Formula	Symmetry	System	Functional	Remark	Result	experiment
YTe	Cmcm	-	r2SCAN meta-GGA	-	heat of formation -1.40 eV/atom	-
karrooite (MgTi2O5)	Cmcm	-	HSE06 hybrid DFT	-	calculated Eg (direct) 4.54 eV	band gap = 3.6 eV (298 K)
Mg₂Ti₃AlB₁₂	P6/mmm	spin-orbit: if heavy	phonons alone in r2SCAN, at 300 K	-	ρph(300 K) 8.59 μΩ·cm; r2SCAN electron mean free path at room temperature, including any spin-orbit correction 32.2 nm	-
CdPdO₃	R-3	start: r²SCAN, carriers: electrons	G0W0@r2SCAN, with spin-orbit coupling where it matters, averaged at 300 K, over all directions	-	average electron effective mass me* from G0W0 1.68 m0	-
CaLaSn₂SiP₃S₁₂	P1	-	at 0 K, r2SCAN	-	maximum clamped Pockels coefficient r^S 12.99 pm/V; max. n³r^S 215.5 pm/V; maximum clamped EO figure of merit n³r/εr (εr in the field direction) 10.27 pm/V	-
Hf(CN2)2	Pn-3m	-	r2SCAN, averaged at 300 K, over all directions	-	⟨mh*⟩ 1.25 m0	-
DySc₂Ta₃N₆	P6₃/mcm	-	HSE06 hybrid DFT	4f levels left out	calculated band gap Eg 0.00 eV	-
Y2Zn17	R-3m	(01-12) surface	r2SCAN meta-GGA	-	surface energy per unit area 1.30 J/m^2	-